First-principles data

At the PBE+D3(BJ) level, the (010) surface plane of Rh2O3(II)-type aluminium oxide (slab thickness = 4.8 Å) shows a CBM depth below vacuum of 3.77 eV. As measured, Al2O3 (phase not stated) has an electron affinity of 1.92 eV.

At the PBEsol level, a sheet of HfZrSnSeS5 shows a CBM depth below vacuum of 5.49 eV.

At the LDA level, the (11-20) surface of BeGePAs (R3m) (7.5 Å film) shows a CBM depth below vacuum of 4.90 eV.

According to PBEsol, the (10-10) surface of HgS (P63mc) (7.2 Å film) has a CBM depth below vacuum of 4.70 eV.

At the PBE level, the (11-20) surface of ferroelectric LiNbO3 (R3c) (7.6 Å film) shows a CBM depth below vacuum of 4.56 eV. Experiment gives LiNbO3 (R3c) an electron affinity of 1.5 eV.

At the LDA level, the (100) surface of AlGaAs2 (P-4m2) (10.2 Å film) shows a CBM depth below vacuum of 4.42 eV.

At the PBE+D3 level, a sheet of 1T-stannic selenide (2L) shows a CBM depth below vacuum of 5.40 eV. In experiments on SnSe2 (P-3m1), the electron affinity is 5.18 eV (n-type).

According to PBE, the (110) surface plane of AgF2Li (I-42d, no. 122) (slab thickness = 5.5 Å) has a CBM depth below vacuum of 3.87 eV.

According to PW91, the (10-10) surface plane of zinc monoxide (ZnO) (slab thickness = 11.2 Å) has a CBM depth below vacuum of 4.89 eV. In the lab, it shows an electron affinity of 4.6 eV (single crystal, (10-10) face, sputtered and annealed, extrapolated to time zero after annealing, ARUPS).

At the PBE0@PBE level, the (001) surface plane of lithium nitride hydride (Li4NH) (I4_1/a, no. 88) (slab thickness = 12.3 Å) shows a CBM depth below vacuum of 1.02 eV.

According to RPBE, the (110) surface of RbAu (Pm-3m) (8.9 Å film) has a CBM depth below vacuum of 2.57 eV.

According to r2SCAN, the (11-20) surface of wurtzite AlN (P63mc) (4.7 Å film) has a CBM depth below vacuum of 3.08 eV. In experiments on AlN (wurtzite, P63mc), the electron affinity is 1.9 eV (298 K).

According to PBEsol, the (001) surface plane of titanium(IV) oxide (TiO2) (Pnma, no. 62) (slab thickness = 13.5 Å) has a CBM depth below vacuum of 3.97 eV. In the lab, TiO2 (phase not stated) shows an electron affinity of 4.2 eV (approximate, solar cell photoanode).

According to PBE0@PBE, the (110) surface plane of zinc-blende Si0.5Ge0.5 (H-terminated 3.9 Å slab) has a CBM depth below vacuum of 2.20 eV.

According to LDA, the (0001) surface plane of β-trigermanium tetranitride (P6_3/m, no. 176) (slab thickness = 4.7 Å) has a CBM depth below vacuum of 5.95 eV.

According to HSE06@PBE, a sheet of Cd2I3Cl (R-3m) (2 layers) has a CBM depth below vacuum of 3.93 eV.

According to LDA, the (110) surface plane of aluminium arsenide (AlAs) (slab thickness = 6.1 Å) has a CBM depth below vacuum of 5.25 eV. When AlAs (F-43m) is measured, the electron affinity is 3.5 eV (300 K).

At the revPBE+D3(BJ) level, a (111) film of SrF2 (about 10 Å thick) shows a CBM depth below vacuum of 0.55 eV.

According to r2SCAN, the (001) surface plane of alpha-cristobalite germanium oxide (P4_12_12, no. 92) (slab thickness = 14.4 Å) has a CBM depth below vacuum of 5.54 eV.

At the LDA level, a sheet of HfO3Sn (R-3, no. 148) (2L) shows a CBM depth below vacuum of 2.67 eV.

At the PBE level, the (100) surface plane of yttrium orthoniobate (YNbO4) (P2_1, no. 4) (slab thickness = 15.6 Å) shows a CBM depth below vacuum of 3.99 eV.

According to PBE+D3(BJ), the (10-10) surface plane of lithium gallium disulfide (LiGaS2) (P-3m1, no. 164) (slab thickness = 18.3 Å) has a CBM depth below vacuum of 4.82 eV.

At the HSE06@PBE level, the (010) surface plane of C3Cd2MgN6 (C2/m, no. 12) (slab thickness = 15.5 Å) shows a CBM depth below vacuum of 2.32 eV.

At the PBEsol level, the (010) surface plane of ordered Hf0.5Zr0.5S2 (P2_1/m, no. 11) (slab thickness = 3.8 Å) shows a CBM depth below vacuum of 4.67 eV.

According to PBE+D3(BJ), the (100) surface plane of CuLiS2 (Pnnm, no. 58) (slab thickness = 11.7 Å) has a CBM depth below vacuum of 5.21 eV.

At the HSE06 level, a sheet of β-zirconium chloronitride (2L) shows a CBM depth below vacuum of 4.45 eV.

According to LDA, the (0001) surface plane of 4H-germanium (H-terminated 20.0 Å slab) has a CBM depth below vacuum of 3.49 eV.

According to WC, the (11-20) surface plane of ordered Mg0.5Zn0.5O (P3m1, no. 156) (slab thickness = 9.8 Å) has a CBM depth below vacuum of 3.69 eV.

At the r2SCAN level, the (11-20) surface of BeCdHgSe3 (P3m1) (4.1 Å film) shows a CBM depth below vacuum of 3.83 eV.

At the PBE level, the (010) surface plane of Be3MgO4 (Cm, no. 8) (slab thickness = 5.7 Å) shows a CBM depth below vacuum of 1.96 eV.

At the r2SCAN level, the (11-20) surface plane of B3InP2Sb2 (R3m, no. 160) (slab thickness = 3.7 Å) shows a CBM depth below vacuum of 3.98 eV.

According to LDA, the (010) surface plane of Pb3S2Se (Immm, no. 71) (slab thickness = 9.0 Å) has a CBM depth below vacuum of 3.93 eV.